Simulation summary

formula; symmetry; method; ΔE_f [eV per atom]
thallium lead triiodide (TlPbI₃); Cmcm, no. 63; AM05; -0.9